DFT results

PBEsol on HSE06 geometries run on bixbyite indium sesquioxide in #206, O self-interstitial paired with a substitutional Mo impurity at the In site (Oᵢ–Mo_{In}), charge 0, spin 1/2, on the In site with 6 O at a mean 2.19 Å, about C1 symmetry, nucleus: In with 6 O at 2.12 to 2.22 Å, 3.66 Å from the atom with the most spin finished: e²Qq/h of ¹¹⁵In = 222 MHz, ∫(ρ↑ − ρ↓) dV over the atom's Voronoi cell = 0.004 electrons